Calculated properties

## amorphous SiBCN containing 8 atomic percent hydrogen (modeled as Si28B24N54C8H10), one triplet O2 molecule
rev-vdW-DF2 on r2SCAN+rVV10 geometries results
remark: not checked against measurements; the glass is a bond-switching model; the search can miss sites where the gas takes an electron or reacts; for the intact gas, which may also react with the glass; may be too low, as a cell with no path isn't counted; in some cells counted from a lower form of the glass, or another electronic state may be lower, or the gas reacts beyond the saddle, or the gas is partly an ion, which semilocal DFT favours, or some of the gas's spin passes to the glass
median migration energy Em of 4 model cells (deepest site to the peak of the lowest-barrier path across the glass): 1.48 eV

## amorphous SiN:H containing 20 at.% hydrogen (modeled as Si44N62H26), one Xe atom
r2SCAN on r2SCAN+rVV10 geometries results
remark: not checked against measurements; the glass is a bond-switching model; in some cells counted from a lower form of the glass
median migration energy Em of 5 model cells (deepest site to the peak of the lowest-barrier path across the glass): 4.62 eV